Computed values

We ran ωB97M-V/SMD//B3LYP-D4 on H₂O₂-mediated Sn–O bond scission in the SnO₂ model cluster SnF₃-OSn(OH)₃ in water without cleavage of the etchant's O–O bond (3 additional explicit waters, etchant concentration 1 mol/L, via initial coordination of the entering group to the metal) (remark: this method missed its lab check; the metal has fewer neighbors than in many solids, so may react far more easily than its film; the metal may hold too few waters; ωB97M-V's barriers on metals are below measured ones; forms with a further bridge, which can be much lower, were left out) and found that its Gibbs energy of activation at 25 °C taken as the largest increase from the reactants or any preceding minimum on or off the reaction path is 59.4 kJ mol⁻¹ and its log₁₀(k_TST/s⁻¹) per bond (25 °C, [etchant] = 1 M) is 2.4. When the aqueous cleavage of the Zn-O bond of Zn(OH)(H2O)2-OGa(OH)2(H2O) (a cluster model of an oxide of In, Ga, Zn or Sn, such as IGZO or ITO) by H3PO4 (3 further explicit waters, etchant at 1 mol/L, a path on which the metal first binds the new group) is calculated with ωB97M-V/SMD//B3LYP-D4 (remark: this method missed its lab check; the metal has fewer neighbors than in many solids, so may react far more easily than its film; the metal may hold too few waters; ωB97M-V's barriers on metals are below measured ones; forms with a further bridge, which can be much lower, were left out), the Gibbs energy of activation at 25 °C taken as the largest increase from the reactants or any preceding minimum is 33.7 kJ mol⁻¹ and the log₁₀(k_TST/s⁻¹) per bond (25 °C, [etchant] = 1 M) is 6.9.